formula  space group  system  measured  method  E_vac − EF [eV]
Sc5ZrRh4  P4/mmm  (110) surface, 6.8 Å film  -  r2SCAN+SOC  3.86
InCo4O8(0 0 1) surface  F-43m  t_film = 4.1 Å  -  PBEsol  5.42
NiLaGe2(0 0 1) surface  Cmcm  t_film = 6.3 Å  -  HSE06  3.86
Fe6MgGe4  -  (0001) film, approximately 13 Å thick, indexed in the unit cell of the ordered structure  -  vdW-DF-C09  4.68
AuPt2(1 0 0) surface  I4/mmm  t_film = 4.2 Å  -  v2-sregTM  5.17
CoNb(0 0 1) surface  Pnma  t_film = 5.0 Å  -  PBEsol  4.18
ZnMg4Sr5(1 0 1) surface  P4/mmm  t_film = 11.9 Å  -  BEEF-vdW  3.00
plutonium (Pu)  Fddd  (0 1 0)-oriented surface, t_film = 9.7 Å  -  PBEsol+SOC  3.33
Ga3NiRu2Zr3(10-10) surface  P-62m  t_film = 6.1 Å  -  r2SCAN  3.65
BiCsN(1 1 0) surface  C2/m  t_film = 9.2 Å  -  PBEsol  2.15
La3GeS2(1 0 0) surface  Immm  t_film = 8.5 Å  -  r2SCAN+rVV10  2.74
dinickel silicide (Ni2Si)  P4/nmm  (1 0 0)-oriented surface, t_film = 5.1 Å  Ni2Si (Pnma): work function 4.94 eV  r2SCAN  4.71